| formula | symmetry | system | functional | result | lab value |
|---|---|---|---|---|---|
| Fe₅Ni₃ | Cmmm, no. 65 | (221)-oriented surface | RPBE | adsorption energy of H by RPBE -0.515 eV | - |
| B3 aluminum antimonide | - | - | HSE06 | calculated band gap 1.76 eV | band gap = 1.65 eV (indirect) |
| zinc-blende gallium antimonide | - | (311)-oriented surface | LDA | surface energy 0.70 J/m² | - |
| Pb₂TeO₅ | C2/c, no. 15 | (100)-oriented surface | r2SCAN+rVV10 | semilocal electron affinity 2.91 eV; semilocal ionisation energy 5.66 eV | - |
| bismuth triazide | P1̄, no. 2 | - | r2SCAN+rVV10 | volume 13.4 Å³ per atom | - |
| BiInO₄ | Cmmm, no. 65 | - | the study of doping limits (r2SCAN+rVV10, against HSE06's band edges) | n-type doping limit below the conduction-band bottom -1.80 eV; p-type doping limit above the valence-band top 1.57 eV | - |
| AuCd-type MoIr | - | - | r²SCAN | root-mean-square Fermi velocity 6.38 10⁵ m/s; plasma frequency along a 6.63 eV; plasma frequency along b 7.34 eV; plasma frequency along c 6.56 eV | - |
| WMo₂NiB₃ | Cmcm, no. 63 | - | r²SCAN | magnetic moment 0.00 μB per atom | - |
| calcium sulfate | I4₁/amd, no. 141 | - | r²SCAN | density 3.05 g/cm³; energy above competing phases 16 meV/atom; cohesive energy 5.11 eV/atom | CaSO4 (Cmcm): cohesive energy = 2887.8 kJ/mol (298.15 K, enthalpy of atomisation at 298 K); CaSO4 (anhydrite, Cmcm): density = 2.9 g/cm³ |
| Ga(NO₂)(NO₃)₄ | I4̄, no. 82 | - | HSE06 | calculated least direct gap 3.85 eV; calculated band gap with spin-orbit coupling 3.82 eV | - |
| Nb₂Ru | P3̄m1, no. 164 | - | r²SCAN | shear modulus 95 GPa; Young's modulus 249 GPa | - |
| Y₂In₃ | P4/mbm, no. 127 | - | r²SCAN | volume 26.6 Å³ per atom | - |